DFT results

Calculations on HN(CH3)2 on Ni/Si-terminated NiSi(111) with r2SCAN+rVV10//rev-vdW-DF2 (remark: the same calculation in rev-vdW-DF2 missed its lab check on binding energies) yield a Gibbs adsorption energy within the harmonic approximation at 200 °C and 10 Pa of -0.44 eV, a Gibbs adsorption energy within the harmonic approximation at 300 °C and 10 Pa of -0.18 eV and a Gibbs adsorption energy within the harmonic approximation at 400 °C and 10 Pa of 0.08 eV.
With optB88-vdW//rev-vdW-DF2, we obtain for MoOI3 adsorbed on Si-terminated tetragonal MoSi2(112) (remark: the same calculation in rev-vdW-DF2 missed its lab check on binding energies; some starts fell apart, so it may be short-lived) a Gibbs adsorption energy within the harmonic approximation at 200 °C and 10 Pa of -2.39 eV, a Gibbs adsorption energy within the harmonic approximation at 300 °C and 10 Pa of -2.07 eV and a Gibbs adsorption energy within the harmonic approximation at 400 °C and 10 Pa of -1.76 eV.